[DFT-r2SCAN] BaSr2(AsO4)2 (R-3m): effective mass of electrons in the (001) plane = 0.45 mₑ, me* along c = 0.41 mₑ
[r2SCAN+rVV10] C11H9Cl2N3O (P-1): electron effective mass at 8° from [1−11] = 5.3 mₑ
[r2SCAN+U] CaLa2MnO6 (R-3): effective mass of electrons in the (001) plane = 2.7 mₑ, me* along c = 2.6 mₑ
[r2SCAN+rVV10] C18H16FNO2 (P21): electron effective mass along [010] = 6.5 mₑ
[r2SCAN+rVV10] YbSnBr4 (P2/m): electron effective mass along [010] = 0.44 mₑ, me* along c = 0.85 mₑ, conduction-band effective mass along the bc-plane normal = 9.0 mₑ
[DFT-r2SCAN] PbZr(PO4)2 (C2/m): electron effective mass along [010] = 1.2 mₑ, electron effective mass at 2° from the c axis = 2.6 mₑ, me* at 2° from the (100) plane normal = 24 mₑ
[r2SCAN+U] InSnMoO6 (P42nm): effective mass of electrons in the (001) plane = 1.6 mₑ, me* along c = 26 mₑ
[r2SCAN+rVV10] CaLaBiTe (R3m): effective mass of electrons in the (001) plane = 0.32 mₑ, me* along c = 0.30 mₑ
[r2SCAN+U] Mg6ZnVO8 (P4/mmm): effective mass of electrons in the (001) plane = 0.40 mₑ, me* along c = 0.33 mₑ
[DFT-r2SCAN] SrB12H12 (P31c): effective mass of electrons in the (001) plane = 1.6 mₑ, me* along c = 1.4 mₑ
[r2SCAN+U] Na2TlMnO4 (P2/m): electron effective mass along [010] = 1.1 mₑ, electron effective mass at 4° from the c axis = 1.4 mₑ, me* at 4° from the (100) plane normal = 5.7 mₑ
[r2SCAN+rVV10] C10H6Cl2N2S2 (P-1): effective mass of electrons at an angle of 18° to the normal of the ab plane = 0.50 mₑ, electron effective mass me* (16° off the b-axis) = 1.6 mₑ, me* at 2° from the (100) plane normal = 9.2 mₑ
[r2SCAN+rVV10] LuAgP2S6 (P-31c): effective mass of electrons in the (001) plane = 1.1 mₑ, me* along c = 14 mₑ
[DFT-r2SCAN] K2(ClF4)(HF2) (P-1): electron effective mass at 23° from [110] = 7.3 mₑ, electron effective mass at 17° from [111] = 18 mₑ
[DFT-r2SCAN] GeTe2F12 (Pnnm): electron effective mass along [010] = 0.93 mₑ, me* along c = 1.1 mₑ, a-axis electron effective mass = 1.5 mₑ
[r2SCAN+rVV10] Ba2SnAs2 (P21/c): me* along c = 0.45 mₑ, electron effective mass along [010] = 0.50 mₑ, conduction-band effective mass along the bc-plane normal = 5.6 mₑ
[DFT-r2SCAN] GdGaGe2O7 (P21/c): electron effective mass along [010] = 0.35 mₑ, electron effective mass at 4° from the c axis = 0.37 mₑ, me* at 4° from the (100) plane normal = 0.40 mₑ
[r2SCAN+rVV10] KZnScCl6 (P-31c): effective mass of electrons in the (001) plane = 2.8 mₑ, me* along c = 41 mₑ
[DFT-r2SCAN] SrC2 (C2/m): electron effective mass at 5° from [10−1] = 0.42 mₑ, electron effective mass at 4° from [101] = 0.62 mₑ, electron effective mass along [010] = 0.66 mₑ
[r2SCAN+rVV10] BaBiBSe4 (P21/m): electron effective mass along [010] = 0.26 mₑ, effective mass of electrons at an angle of 20° to the normal of the ab plane = 0.89 mₑ, effective electron mass at 20° to the a direction = 1.8 mₑ
[r2SCAN+rVV10] Sn(SO4)2 (C2/m): electron effective mass at 13° from the c axis = 0.51 mₑ, me* at 13° from the (100) plane normal = 0.89 mₑ, electron effective mass along [010] = 1.5 mₑ
[r2SCAN+rVV10] KP5 (Pmc21): me* along c = 0.51 mₑ, a-axis electron effective mass = 1.4 mₑ, electron effective mass along [010] = 2.0 mₑ
[r2SCAN+U] NiVO3 (P-1): electron effective mass me* (22° off the b-axis) = 3.3 mₑ, electron effective mass at 37° from the c axis = 5.2 mₑ, me* at 32° from the (100) plane normal = 16 mₑ
[r2SCAN+U] MgTiV(PO4)3 (Cc): electron effective mass at 2° from the c axis = 22 mₑ, me* at 2° from the (100) plane normal = 42 mₑ